According to HSE06, monoclinic Al2Si2O7 (space group No. 15) has a calculated smallest valence-to-conduction band separation at the same k-point of 7.19 eV.

According to r²SCAN, CrB-type ScSi(1 0 1) surface has a work function φ of 4.1 eV.

According to r²SCAN, rhombohedral MgNi3H6 (space group No. 166) has a shear modulus of 38 GPa and a Young's modulus of 104 GPa.

At the HSE06 level, wurtzite MgTe (space group No. 186) shows a calculated smallest valence-to-conduction band separation at the same k-point of 3.31 eV. In the lab, it shows a band gap of 3.49 eV (β, wurtzite, direct).

At the r²SCAN+rVV10 level, Ag2HgSnSe2S2 (space group C2) shows a bulk modulus B_0 of 42 GPa.

At the r²SCAN+DMFT at 600 K with a fixed double counting, paramagnetic level, orthorhombic Hf3RuRh4 (space group No. 55) shows an energy gap from paramagnetic DMFT of 0.0 eV, a DMFT mass enhancement of 1.11, a DMFT electronic specific heat coefficient per formula unit of 9.6 mJ/(mol K²), an instantaneous local moment from dynamical mean-field theory of 1.438 μ_B and a DMFT persistent local moment of 0.06 μ_B.

According to r²SCAN, tetragonal Pb8Te(1 1 1) surface (space group No. 139) has a surface energy of 0.2 J/m^2.

According to the relaxation of a second structure type (r²SCAN), BeGeP2 (space group I-42d) has a calculated change in the Kohn–Sham gap on adopting the α-NaFeO2 structure type of -1.14 eV and a ΔV/V_0 (original phase → α-NaFeO2 type) of -15.8 %.